Simulation summary

| compound | case | method | remark | result |
|---|---|---|---|---|
| amorphous InGaZnO4 generated with a cooling rate of 3 K/ps | In atom (with a share of the trapped electrons; neighbours O at 2.14, 2.19, 2.26 and 2.43 Å; nearest metal Ga at 2.67 Å; 2.54 Å from the defect) at interstitial H (charge -1; as a hydroxyl; nearest metals Ga at 2.4 Å, In at 2.5 Å, Zn at 2.6 Å, In at 2.6 Å and Ga at 3.5 Å) | DFT-r2SCAN | such values missed their lab check, which had only other elements; a learned potential made the glass; metals trap two of the electrons, and in HSE06 such forms are almost never as stable as charge +1; includes a lasting rearrangement of the glass | C_Q (e²qQ/h) of ¹¹⁵In -349 MHz; asymmetry parameter η of the electric field gradient tensor 0.53 |
| α-quartz SiO2 | nitrogen–copper defect pair (N_O–Cu_i), charge +1, spin 1/2, about C1 symmetry, nucleus: Si with 3 O at 1.60 to 1.64 Å and 1 N at 1.68 Å, 2.77 Å from the atom with the most spin, mean of 2 alike | PBEsol on HSE06 geometries | the isotropic part lacks core polarization | isotropic ²⁹Si hyperfine parameter A_iso 13.9 MHz; ²⁹Si anisotropic hyperfine parameter b (with A∥ = a + 2b) -0.63 MHz |